Simulation summary

Crystal; Symmetry; Functional; Absorption of a small sphere in water (400 to 700 nm) [μm²/μm³]; Absorption of a small sphere in water (700 to 1350 nm) [μm²/μm³]
LaNiRhGaSn; P4/nmm; r²SCAN; 21; 6.9
CrNi7; P-6m2; r²SCAN; 15; 3.2
C4TaZr3; Cmmm; r²SCAN; 11; 11
Pd4Pt4Sn; I4/mmm; r²SCAN; 16; 3.3
AlNbPdPt; P4mm; r²SCAN; 17; 5.5
CSeTiZr; P-6m2; r²SCAN; 18; 6.3
AgNbPd2; P4/mmm; r²SCAN; 15; 4.5
Zr2As; Pnma; r²SCAN; 15; 4.9
Gd3Zn11; Immm; r²SCAN; 16; 4.5
NSc3Si; Pm-3m; r²SCAN; 17; 5.6
GeMg2P2Rh5; P4/mbm; r²SCAN; 16; 5.7
TiFeIrSn; F-43m; r²SCAN; 9.9; 4.3
AgCoLa3; C2/m; r²SCAN; 17; 4.6
Ni2Y3; Cmmm; r²SCAN; 19; 5.8
Au6BaSr2; P6/mmm; r²SCAN; 22; 14
Sr2NiPd3Ga4; P-4m2; r²SCAN; 31; 4.1